Simulation summary

r2SCAN ΔSCF gives a Hf vacancy next to a Ti-for-Hf substitution in hafnon (hafnium(IV) silicate) (charge 0, atom: Ti with 7 O at 1.84 to 2.18 Å, part of the defect) (remark: such values missed their lab check, which had only other elements) a core-level Ti 2p binding-energy shift (relative to Ti on Hf's site at charge 0) of -0.28 eV, an initial-state part of the Ti 2p shift (relative to Ti on Hf's site at charge 0) of -0.54 eV and a final-state (screening) part of the Ti 2p shift (relative to Ti on Hf's site at charge 0) of 0.26 eV.
PBEsol ΔSCF on r2SCAN geometries predicts that a Ti atom (bonded to 5 N at 2.02 to 2.17 Å and 1 O at 2.15 Å; bonded to the added O; 4.4 Å into the electrode from the electrode's other outer plane) at O on N's site (4.4 Å into the electrode from the electrode's outer plane) in a stack of monoclinic HfO2(010) between TiN(001) electrodes with 7.5 more O per nm² (remark: atoms' shifts narrowly missed their lab check; one small model of the interface) has a core-level Ti 2p binding-energy shift (relative to the same atom without the defect) of 0.06 eV, an initial-state part of the Ti 2p shift (relative to the same atom without the defect) of 0.12 eV and a final-state (screening) part of the Ti 2p shift (relative to the same atom without the defect) of -0.06 eV.